First-principles data

With MS2, we obtain for bcc antimony a mean density of states in a window of roughly ±0.2 eV centred on EF of 0.584 states/eV per atom and a Fermi velocity averaged over the Fermi surface of 15.03 10⁵ m/s. Calculations on ZnCr3N in Pm-3m with DFT-LDA yield a mean density of states in a window of roughly ±0.4 eV centred on EF of 1.069 states/eV per atom. Calculations on ScInGa2O6 in P3m1 (at 6 GPa) with GW (G0W0@PBE) yield a calculated energy gap of 3.65 eV. Calculations on cobalt trifluoride (CoF3) in R-3c with r2SCAN meta-GGA yield a mean density of states in a window of roughly ±0.4 eV centred on EF of 0.686 states/eV per atom, a spin polarisation in the vicinity of the Fermi level of -94.56 % and a largest on-site spin moment of 3.258 μ_B. Experiment gives it an ordered moment of 4.4 μB (rhombohedral VF3 type, for Co, neutron diffraction). With DFT-LDA, we obtain for Sn5SiC6 in P31m a calculated min. direct gap of 1.863 eV. Calculations on triphylite (lithium iron phosphate) (-0.8% equibiaxial strain in (100)) with PET-OMat-S (machine-learned potential) (remark: not the ground state) yield a strain-induced change in total energy of 0.684 meV/atom and a mean in-plane stress σ∥ (positive = tensile) of -1.296 GPa. With SevenNet-0 (machine-learned potential), we obtain for Ba3SiSe in Pm-3m an enthalpy of formation of -0.56 eV per atom. With DFT (PBE), we obtain for Zn4S2SeTe in P3m1 a lowest zone-center optical phonon frequency (negative if imaginary) of 39.30 cm⁻¹.